Compound  Symmetry  System  Functional  Remark  Result
InGa2AlAs4  I-4  -  MACE-MPA-0 (machine-learned potential)  -  arithmetic mean of the Voigt and Reuss shear moduli 26.91 GPa; VRH Young's modulus 70.42 GPa; stiffness matrix element C11 80.09 GPa; stiffness matrix element C12 52.44 GPa; stiffness matrix element C13 51.98 GPa; stiffness matrix element C33 78.35 GPa
Ba2Zr2S5  P4/mmm, tetragonal  -  DFT (LDA)  -  stiffness matrix element C33 75.36 GPa; stiffness matrix element C44 23.35 GPa; ν (Hill average) 0.285; speed of sound (longitudinal, polycrystalline) 4.985 km/s; speed of sound (shear waves, polycrystal) 2.732 km/s; Θ_D (elastic) 312.9 K
NbRh8  I4/mmm, tetragonal  -  OFR2  -  E_form -0.22 eV per atom
HgPbSe  P4/nmm  -  PET-OMat-S (machine-learned potential)  -  E_form -0.35 eV per atom
Y2Ga2Ti2N  I4/mmm, tetragonal  -  DFT-PBEsol  -  density of states within about 0.2 eV of the Fermi energy 0.950 states/eV per atom
BaSrAg2P2  P-3m1, trigonal  -  DFT (LDA)  -  arithmetic mean of the Voigt and Reuss shear moduli 43.91 GPa; VRH Young's modulus 109.2 GPa; stiffness matrix element C11 157.4 GPa; stiffness matrix element C12 50.88 GPa; stiffness matrix element C13 40.10 GPa; stiffness matrix element C33 89.28 GPa
Y2ScBiS6  C2/m, monoclinic  -  hybrid DFT (HSE06)  -  calculated energy gap 1.33 eV
Ga3NAs2  I-4m2, tetragonal  -  DFT (r2SCAN)  without LO-TO splitting  maximum zone-center phonon frequency (no LO-TO splitting) 452 cm^-1
CuSn2Te3  Immm  +2.4% uniaxial strain along [100]  DFT (r2SCAN)  -  largest Sn–ligand distance in the first coordination shell 3.136 Å; average strain perpendicular to the loading direction -0.782 %
YRu2NiGa4  R-3m  -  HSE03  -  density of states within about 0.2 eV of the Fermi energy 0.386 states/eV per atom
pyrochlore Bi2Sn2O7  -  (110) plane strained biaxially by +2%, remaining dimensions unchanged  PET-OMAD-S (machine-learned potential)  -  strain energy E_s 11.81 meV/atom; mean in-plane normal stress in the tension-positive convention 6.600 GPa
baddeleyite-type TaNO  -  at p = 5 GPa  r²SCAN+SOC  -  CBM effective mass 0.86 mₑ
CuAgPO3  Pc, monoclinic  -  hybrid DFT (HSE06)  -  CBM effective mass 1.56 mₑ
KMgCuSe2  P2/c, monoclinic  -  DFT-PBEsol  -  cell volume per atom 25.5 Å^3/atom
AgCd2GaO4  Aem2, orthorhombic  -  BLYP  doubtful: it includes the strain energy of another functional's geometry  ΔE vs. I-42m order 25.27 meV/atom
Mn3Si  Pm-3n, cubic  -  DFT-PBEsol  -  lowest zone-center optical phonon frequency (negative if imaginary) 171.8 cm^-1
Mn2Fe5Co  P4mm, tetragonal  -  MACE-MPA-0 (machine-learned potential)  -  bulk modulus 140 GPa
HfNbInC  P-3m1, trigonal  -  DFT (r2SCAN)  -  cell volume per atom 16.7 Å^3/atom
Mg2CdS2Te  Cmc21, orthorhombic  under biaxial strain of +4.5% in the (001) plane  hybrid DFT (HSE06)  -  calculated minimum direct band gap 2.836 eV; strain energy E_s 26.05 meV/atom; mean in-plane normal stress in the tension-positive convention 3.361 GPa
MgMnTeO6  P312, trigonal  at p = 6 GPa  DD-r²SCANH  not the ground state  net magnetic moment μ 0.33 μB per atom
C3H3BrN2O3  P21/m, monoclinic  -  rVV10  -  E_form -0.15 eV per atom
Cr6SnSi  P-3  -  TPSS  doubtful: it includes the strain energy of another functional's geometry  ΔE vs. Pm-3 order -14.18 meV/atom
CaAl2As2  R-3m, rhombohedral  -  N12  -  cell volume per atom 22.3 Å^3/atom
Li2TlGaSe4  C2, monoclinic  -  PET-OMAD-S (machine-learned potential)  -  cell volume per atom 24.8 Å^3/atom